DFT results

According to r2SCAN+rVV10, one Pb atom on free-standing monolayer 1T-ZrS2 with one S vacancy in the upper face (where it lands from below) has a net Bader charge of Pb of 1.04 e, a nearest-neighbour Pb–S distance of 2.69 Å and a nearest-neighbour Pb–Zr distance of 3.34 Å. At the r²SCAN level, an extra Pb atom in organosilicate glass (SiCOH) with CH2 as a quarter of its bridges (charge 0, mean over cells) (remark: the glass is a bond-switching model) shows a q_Bader(Pb) at the starting point of migration of 0.90 e, a net spin moment at the initial site of the migration path of 0.0 Bohr magnetons, a nearest-neighbor distance of Pb in the initial state of migration of 1.86 Å and a strain energy of the amorphous host at the initial state of the hop of 4.66 eV. At the r2SCAN+rVV10 level, one Pb atom on free-standing graphene with a divacancy whose 4 rim atoms are alternately substituted by N and O (where it lands) shows a net Bader charge of Pb of 1.29 e, a μ_Pb (Hirshfeld) of 0.00 Bohr magnetons, a total magnetic moment of 0.0 Bohr magnetons, a nearest-neighbour Pb–N distance of 2.32 Å and a nearest-neighbour Pb–O distance of 2.40 Å.